Calculated properties

V_O defect in the interface region of a-Al2O3 on a-InGa3Zn2O8 (4.0 Å from interface 1 in a-InGa3Zn2O8, coordinated by 2 Ga and 1 In) was studied in TASK (remark: one site in one model; a nearby site is lower; a lower state of another sort isn't counted; not converged with the cell's size; a lower structure may be missing; the same calculation in HSE06 missed its lab check), where its +2/0 CTL referenced to the VBM of amorphous InGa3Zn2O8 equals 1.61 eV.